Simulation summary

a photodiode's simulation (drift-diffusion, with HSE06's gap and AMSET on r²SCAN's bands) predicts that HgZn7Se4S4 in P-42m (wavelength: 405, thickness: 500, diameter: 20, bias: 1.2, gap: HSE06, bands: semilocal) has a quantum efficiency at a wavelength of 405 nm of 98 % and a photocurrent density at saturation of 7012.3 A/cm².